MnGeTe4 (C2/m) by PBEsol => magnetic moment 0.4 Bohr magnetons per atom
AgSbTe (Pnma) by PBEsol+D3(BJ) (remark: doubtful: it includes the strain energy of another functional's geometry) => formation energy from the elements 0.2 eV atom⁻¹
RuIr2Co2 (P-3m1), ferromagnetic alignment by PBEsol => maximum site-projected spin moment 1.620 Bohr magnetons, D(E) averaged from about 0.4 eV below to about 0.4 eV above EF 1.006 states/eV per atom, spin polarisation in the vicinity of the Fermi level -15.49 %
ScNiZnAl (F-43m) by PBEsol (remark: without LO-TO splitting) => maximum zone-center phonon frequency (no LO-TO splitting) 288 cm⁻¹
Hf2Zr2O (P4/mmm) by SCAN (remark: doubtful: it includes the strain energy of another functional's geometry) => formation energy from the elements -1.2 eV atom⁻¹
Au3Ag (I4/mmm) by r2SCAN => crystallographic density Dx 16.61 g/cm³, average nearest-neighbor distance ⟨dNN⟩ 2.907 Å, a 4.111 Å, unit-cell parameter c 8.266 Å, average distance from the Ag site to its 12 nearest neighbors 2.912 Å
Ti3Co3Ge2Si (P-62m), -3% uniaxial deformation along [11-20], cell otherwise fixed by PBEsol => average nearest-neighbor distance ⟨dNN⟩ 2.393 Å, shortest Co–X distance (X in the first shell) 2.307 Å, longest Co bond length in the first coordination shell 2.901 Å
Y2Pt5P2 (P4/mmm) by PET-OMat-S (machine-learned potential) => formation energy from the elements -1.0 eV atom⁻¹